First-principles data

[HSE06 on r2SCAN+rVV10 geometries] SnS-type GeSe monolayer, +2% in-plane biaxial strain, coherent polarization reversal, lattice parameters held fixed (remark: not checked against measurements; not at this method's own saddle): ferroelectric switching barrier = 411.92 meV per 4-atom cell
[r2SCAN+SOC] Nb5Ga13 in Cmmm, relaxed using the r2SCAN functional, c the shortest axis and b the longest: ballistic conductance per unit area across the (001) plane = 0.317 ×10¹⁵ S/m², ballistic conductance per unit area across the (100) plane = 0.268 ×10¹⁵ S/m², ballistic conductance per unit area across the (010) plane = 0.168 ×10¹⁵ S/m², ballistic conductance per unit area across the (110) plane = 0.268 ×10¹⁵ S/m², ballistic conductance per unit area across the (101) plane = 0.284 ×10¹⁵ S/m², ballistic conductance per unit area across the (011) plane = 0.316 ×10¹⁵ S/m²
[B3LYP-D4/C-PCM] the first transition state in the aqueous oxidation of the Si-H bond of Si(SiH3)2F-H (a cluster model of silicon) by peracetic acid, 3 further explicit waters, etchant at 1 mol/L, multistep oxidation; at this point: Si-O forms and 2 H transfers: internuclear distance of the scissile Si–H bond to the leaving group = 1.490 Å, abs(ν_imag) = 506 cm⁻¹, length of the forming Si–O bond = 1.979 Å, angle between the incoming and leaving groups at the reaction center = 78 degrees
[RPBE//r2SCAN+rVV10] α-cristobalite SiO2(101) with 4.9 F per nm², after replacing 3.7 O per nm² by 2 F each, removal of one surface atom as SiF4(g), 1.63 nm² cell (remark: not checked against measurements; an upper bound): energy required for removal at the least strongly held site found, any ligands being taken from the surface = 0.99 eV
[ωB97M-V//ωB97X-D3(BJ)] MoO2I⁺ → MoO2⁺ + I (gas phase) (remark: not checked against measurements): dissociation energy at 0 K = 2.57 eV
[scalar-relativistic ωB97M-V] Zn–Zr pair (neutral atoms, isolated), most stable electronic state found, E = 0 for the dissociated atoms (remark: not checked against measurements): interaction energy ΔE_int at 0.3 Å = 7744.3 eV, interaction energy ΔE_int at 0.35 Å = 5202.4 eV, interaction energy ΔE_int at 0.4 Å = 3624.2 eV, interaction energy ΔE_int at 0.45 Å = 2579.0 eV, interaction energy ΔE_int at 0.5 Å = 1891.0 eV, interaction energy ΔE_int at 0.6 Å = 1047.4 eV
[rev-vdW-DF2] step Al(CH3)(ad) + H(ad) → CH4(ad) + Al(ad) on the W (110) facet: Al–C distance in the transition state, breaking bond = 2.14 Å, C-H bond length in the transition state (forming bond) = 1.49 Å, magnitude of the imaginary frequency at the transition state in the rigid-slab approximation = 1389 cm⁻¹, net Bader charge on the adsorbate in the activated complex = 0.60 e, ZPE correction to the forward barrier = -0.04 eV
[r2SCAN+rVV10] hydroxylated monoclinic HfO2(-111), with 2.3 terminal OH and 2.3 bridging OH per nm², surface Hf atom (bonded to 6 O, and to I of the adsorbate; 1.9 Å below the adsorbate-free surface's top heavy atom; one of 2 alike) beside the adsorbed product of the step O-H* + HfI4 → O-HfI3* + HI, coverage 0.76 per nm² (remark: the product may have lower forms): minimum bond distance r_min(Hf–O) = 2.01 Å, length of the longest hafnium–oxygen bond = 2.30 Å, distance from surface Hf to the bonded I atom of the adsorbate = 3.29 Å
[rev-vdW-DF2 on r2SCAN+rVV10 geometries] isolated Pd atom on suspended defect-free single-layer 2H-MoS2, strained 4% biaxially in tension (remark: not checked against measurements; assumes that the spin changes freely): cross-layer diffusion barrier starting at the landing site = 3.20 eV
[HSE] 4H-SiC, vacancy–As complex (v(C)–As(Si)), 4H polytype, charge +2, spin 1/2, on the hexagonal site of C and the hexagonal site of Si, about C3v symmetry, nucleus: Si with 3 C at 1.84 to 1.85 Å, 3.18 Å from the atom with the most spin, mean of 3 alike: Voronoi spin population of the atom = 0.118 electrons, spin-up minus spin-down s occupation in the atom's PAW sphere = 0.006 electrons, p-orbital spin population in the atom's PAW sphere = 0.035 electrons, d-orbital spin population in the atom's PAW sphere = 0.003 electrons
[r2SCAN with half a core hole] amorphous In-Ga-O with In:Ga = 3:1, O atom (neighbours In at 2.01 Å (which has 4 O), In at 2.08 Å (6 O), In at 2.11 Å (5 O)), pristine, quenched model 2, 1 eV broadening, energies calibrated against the measured ZnO peak (remark: not checked against measurements; a learned potential made the glass): oxygen K-edge photoabsorption cross section at peak 1 of 3 = 1.11 Mb, O K-edge absorption cross section at the 2nd of 3 peaks = 0.57 Mb, O K-edge XAS peak height (absolute cross section, 3rd of 3 peaks) = 0.51 Mb
[r²SCAN] amorphous InGaZnO4 of low density (5.24 g/cm³), O atom (bonded to 2 In and 1 Zn; 1.97 Å from the defect) at interstitial H (charge -1; as a hydroxyl; nearest metals Zn at 2.3 Å, Zn at 2.6 Å, In at 2.9 Å, In at 3.0 Å and In at 3.3 Å) (remark: not checked against measurements; a learned potential made the glass; metals trap two of the electrons, and in HSE06 such forms are almost never as stable as charge +1; without the cell's charged background, about 0.2 eV higher per unit of positive charge; with the core hole its sign may differ): initial-state contribution to the O 1s binding energy shift from the average over O atoms in the defect-free film = -0.42 eV, initial-state O 1s core-level binding energy shift relative to the same atom in the defect-free structure = 0.34 eV
[rev-vdW-DF2] N2O* on PhEt-covered Ru(0001) (1.3 PhEt nm⁻²), 1.59 nm² cell, PhEt: ethylbenzene: minimum adsorbate–surface N–Ru distance = 1.99 Å, minimum adsorbate–surface O–Ru distance = 2.09 Å, length of the N–N bond in the adsorbed state = 1.37 Å, N–O bond length in the adsorbate = 1.39 Å
[scalar-relativistic r2SCAN] Ni–Ba pair (neutral atoms, isolated), lowest state found, positive when the dipole vector (− to +) points toward Ba: permanent dipole moment (PDM) at R = 1.3 Å = 5.31 D, permanent dipole moment (PDM) at R = 1.4 Å = 5.39 D, permanent dipole moment (PDM) at R = 1.5 Å = 5.39 D, permanent dipole moment (PDM) at R = 1.6 Å = 5.37 D, permanent dipole moment (PDM) at R = 1.8 Å = 5.41 D, permanent dipole moment (PDM) at R = 2 Å = 5.60 D
[r2SCAN + a Boltzmann size-effect model] D022-TiGa3 in I4/mmm, (001) top surface, current along [100], single crystal with fully diffuse surfaces (remark: not checked against measurements; its bulk resistivity comes from a calculation that missed its lab check): resistivity at 295 K for a film thickness of 5 nm = 21.6 μΩ cm, resistivity at 295 K for a film thickness of 10 nm = 16.7 μΩ cm, resistivity at 295 K for a film thickness of 20 nm = 14.0 μΩ cm
[B2GP-PLYP-D3(BJ)//ωB97X-D3(BJ)] Br-loss channel forming HfBr⁻ in DEA to gaseous HfBr2 (remark: not checked against measurements): reaction threshold energy from thermochemistry at 0 K = 4.06 eV
[r2SCAN with semicore states] amorphous oxide with a metal composition of In:Ga:Zn = 5:1:6, In atom (bonded to 5 O at 2.06 to 2.24 Å), sample 2, generated by quenching, no defect introduced (remark: such values missed their lab check, which had only other elements; a learned potential made the glass): C_Q(¹¹⁵In) = -267 MHz
[GGA-PBEsol] polar orthorhombic (Pca21) ZrO2 with Y on 6.25% of the cation sites and compensating vacancies on 1.56% of the O sites, (001) film at +2% biaxial strain, one quasi-random Zr30Y2O63 cell, uniform polarization reversal through the tetragonal structure (remark: not checked against measurements; the tetragonal structure is no minimum here, so the path may pass by others): ΔE_sw (switching barrier) = 34.7 meV per formula unit, end-point energy difference of the switching path (final minus initial) at fixed dopant arrangement = 11.5 meV per formula unit, ferroelectric polarization P_s along c, half of the total reversal 2P_s = 42.1 μC/cm2
[r2SCAN+rVV10] pseudomorphic Mo on Au(110): coherency strain relative to fcc (110) with the same volume per atom (tensile positive) = 3.5 %
[PBE0-D3(BJ)//ωB97X-D3(BJ)] CuCl⁻ + PH3⁺ ion-pair channel of gas-phase CuCl(PH3) under electron impact (remark: not checked against measurements): reaction threshold energy from thermochemistry at 0 K = 10.10 eV
[PBEsol + Boltzmann transport with a constant relaxation time] MgIn in P4/mmm, r2SCAN-optimized geometry (remark: the same calculation in r2SCAN missed its lab check on Hall coefficients for a constant mean free path; the mean Hall coefficient's sign depends on the scattering that is assumed): ordinary Hall effect (OHE) coefficient in a weak a-axis magnetic field at 295 K (negative for electrons) = -0.280 ×10⁻¹⁰ m³/C, ordinary Hall coefficient R_0 in the low-field limit (T = 295 K, H ∥ c, negative for electrons) = -0.062 ×10⁻¹⁰ m³/C, direction-averaged initial slope dρ_H/dB of the ordinary Hall resistivity at 295 K (negative if electron-like) = -0.207 ×10⁻¹⁰ m³/C
[r²SCAN] amorphous oxide with a metal composition of In:Ga:Zn = 3:2:1, O atom (bonded to 3 In; 2.67 Å from the defect) at interstitial H (charge -1; as a hydroxyl; nearest metals Zn at 2.6 Å, Ga at 2.6 Å, In at 2.8 Å, Ga at 2.9 Å and Zn at 3.3 Å) (remark: not checked against measurements; a learned potential made the glass; metals trap two of the electrons, and in HSE06 such forms are almost never as stable as charge +1; includes a lasting rearrangement of the glass; without the cell's charged background, about 0.2 eV higher per unit of positive charge; with the core hole its sign may differ): initial-state contribution to the O 1s binding energy shift from the average over O atoms in the defect-free film = -0.51 eV, initial-state O 1s core-level binding energy shift relative to the same atom in the defect-free structure = 0.16 eV
[HSE06 + Boltzmann transport with a constant mean free path] SrGaSn in P63/mmc, r2SCAN-optimized geometry (remark: not checked against measurements): [ρ(B) − ρ(0)]/ρ(0) (orbital, B ⊥ J, mean of three axes, Bλ = 100 T nm) = 1.0 %, [ρ(B) − ρ(0)]/ρ(0) (orbital, B ⊥ J, mean of three axes, Bλ = 1000 T nm) = 64 %, longitudinal orbital magnetoresistance Δρ/ρ at Bℓ = 100 T nm, averaged over three axes = 0.20 %, longitudinal orbital magnetoresistance Δρ/ρ at Bℓ = 1000 T nm, averaged over three axes = 5.3 %
[r2SCAN ΔSCF on r2SCAN+rVV10 geometries] β-Si3N4(0001) with 6.0 NH2 and 6.0 NH per nm², C atom (in C7H9Ru; bonded to 2 H and 2 C) of the adsorbed product of the step N-H* + Ru(EtCp)2 → N-Ru(EtCp)* + EtCpH, coverage 0.67 per nm² (remark: not checked against measurements; the product may have lower forms): core-level C 1s binding-energy shift (relative to C bonded to 2 H and 2 C in gaseous Ru(EtCp)2) = -1.06 eV, initial-state part of the C 1s shift (relative to C bonded to 2 H and 2 C in gaseous Ru(EtCp)2) = -0.29 eV, final-state (screening) part of the C 1s shift (relative to C bonded to 2 H and 2 C in gaseous Ru(EtCp)2) = -0.77 eV
[HSE] interstitial H in a non-crystalline In-Ga-Zn mixed oxide (In:Ga:Zn = 1:3:2 by moles of metal), 3 sites averaged, local shell In1Ga1 (remark: a learned potential made the glass; not checked against measurements; in r2SCAN it would probably ionise first at some sites; a larger cell would probably lower r2SCAN's barrier at some sites): lowest activation energy for one-step transfer of H from metal to oxygen forming OH, charge -1 = 0.89 eV
[r2SCAN with HSE06 band edges] ferroelectric LiNbO3 in R3c, Zn on Nb's site, in the growth that favours it most, with chemical potentials relative to the elements of -2.19 eV for Zn and -7.72 eV for Nb (remark: not checked against measurements): formation energy (charge +3, Fermi level at VBM) = 0.87 eV, formation energy (charge +2, Fermi level at VBM) = 1.39 eV, formation energy (charge +1, Fermi level at VBM) = 2.93 eV, formation energy (charge 0, Fermi level at VBM) = 4.81 eV, formation energy (charge -1, Fermi level at VBM) = 6.84 eV, formation energy (charge -3, Fermi level at VBM) = 9.80 eV
[r²SCAN] wurtzite AlN in P63mc, missing Al atom, energetically preferred configuration in each charge state (remark: not checked against measurements): (-1/-2) double acceptor level above the valence band = 1.95 eV, pressure dependence of the (-1/-2) level above E_V, d(E_T − E_V)/dP = 10 meV/GPa, pressure coefficient of E_C − ε(-1/-2) = 32 meV/GPa
[ωB97M-V/C-PCM//B3LYP-D4] solution-phase reaction HF + Ge(OH)3(OGeF3) → GeF4 + Ge(OH)4 (solvent: water), in pure water, 1 M undissociated molecules, continuum solvation only (remark: checked against only a few measurements): ΔG at 25 °C = -0.6 kJ/mol
[transition-state theory on rev-vdW-DF2//r2SCAN+rVV10] native oxide of molybdenum, modeled as amorphous MoO3 with 4.1 OH per nm², tetrakis(dimethylamido)hafnium adsorbed, in-plane cell area 1.46 nm² (remark: not checked against measurements; an electron probably moves on adsorption; one patch of a glass that a learned potential made): Arrhenius desorption activation energy of the intact molecule at 250 °C = 1.69 eV, lg(k_des/s⁻¹), molecular desorption, T = 150 °C = 0.3, lg(k_des/s⁻¹), molecular desorption, T = 250 °C = 4.1, lg(k_des/s⁻¹), molecular desorption, T = 350 °C = 6.7, lg(k_des/s⁻¹), molecular desorption, T = 450 °C = 8.6
[GGA-PBEsol] CoSi2, open step along [11-2] on the (111) surface, fluorite structure, unreconstructed, terrace ending in a whole Si-Co-Si layer, one layer high, from the vicinal (153) surface with terraces 5.6 Å wide, lowest-energy edge termination in PBEsol at midway chemical potentials, whose least coordinated atom is Si with 5 neighbours, with 1 more Si atom per period than the crystal and its terraces would have, mean over the Si atoms with 8 neighbours within 2.76 Å: outward relaxation perpendicular to the vicinal surface relative to the bulk-terminated position = 0.05 Å, average change from bulk in the lengths of bonds to neighboring atoms = 0.0 %
[r2SCAN+rVV10] amorphous Al2O3 surface with an OH density of 7.2 nm⁻², reaction Ru(tmm)(CO)3 → Ru(tmm)(CO)2* + CO (Ru(tmm)(CO)3 = tricarbonyl(trimethylenemethane)ruthenium) at a full inhibitor layer of acetic acid (bound by AcOH + OH* → C2H3O2* + H2O; 5.4 per nm²), in-plane cell area 1.11 nm² (remark: not checked against measurements; a higher saddle may lie on the way; a surface atom is drawn up, over an unknown barrier; an unconfirmed saddle; one patch of a glass that a learned potential made; the reference layer relaxed to a lower form; the slab has a lower form): E_TS relative to the separated reactants = 2.51 eV, activation barrier from the adsorbed state = 3.06 eV, inhibitor-induced shift in transition-state energy (inhibited minus uninhibited surface, each at its best site) = 1.72 eV
[harmonic transition-state theory on RPBE//rev-vdW-DF2] SiI3N(CH3)2_ads → SiI2N(CH3)2_ads + I_ads on silicon-terminated NbSi2(10-12) (remark: further bonds break past the saddle; the reactant is unbound in this method, so this means little): log10 of the forward rate constant in s⁻¹ at 200 °C = 11.2, log10 of the forward rate constant in s⁻¹ at 300 °C = 11.4, log10 of the forward rate constant in s⁻¹ at 400 °C = 11.5